First-principles data

compound  space group  case  method  remark  highest-frequency Γ mode without LO–TO splitting [cm^-1]
orthorhombic Al3PAsSb  No. 21  -  PET-OMat-S (machine-learned potential)  without LO-TO splitting  388
tetragonal Cu2ScAlO2Te2  No. 99  -  DFT-PBEsol  without LO-TO splitting  560
tetragonal ZnAg2Au  No. 123  on the lattice of AuCu2Zn  DFT-PBEsol  without LO-TO splitting  270
cubic CuNiTe  No. 216  at 15 GPa  DFT-PBEsol  without LO-TO splitting  275
post-perovskite SnCaO3  -  -2% uniaxial strain along [100]  DFT-PBEsol  without LO-TO splitting  670
delta-WN  -  -  optB86b-vdW  without LO-TO splitting  489
CaLaIn4  Imm2  -3% uniaxial strain along [100], other dimensions held  DFT-PBEsol  without LO-TO splitting  170
cubic ZnPd3  No. 221  -0.75% biaxial strain in the (001) plane  DFT-PBEsol  without LO-TO splitting  233
L12 TiAl3  Pm-3m  +0.5% biaxial strain in the (001) plane  DFT-HSE06  without LO-TO splitting  352
SrLi2GeS2Se2  C2  -1% biaxial strain in the (001) plane  DFT-PBEsol  without LO-TO splitting  392
ScSnIO6  P312  -  DFT-PBEsol  without LO-TO splitting  611
monoclinic Cs5F4Br  No. 12  -  DFT-PBEsol  without LO-TO splitting  198